DFT results

| compound | symmetry | system | theory | result |
|---|---|---|---|---|
| KMnS2 | Pnma | - | r2SCANh | total magnetic moment per atom 0.00 μB/atom |
| Y5Cu4Sb3 | P-3m1 | (01-12) surface | r2SCAN | electron work function 3.81 eV |
| Cu$_6$Mg$_3$As$_4$S$_{12}$ | R3 | - | HSE06 | computed direct gap E$_g$^dir 2.00 eV; ρ$_{calc}$ 3.75 g/cm³; energy relative to competing phases 23 meV atom⁻¹ |
| RbAlCl$_4$ (rubidium aluminum chloride) | Pnma | - | r2SCAN+rVV10 | volume per atom 29.1 Å³ per atom |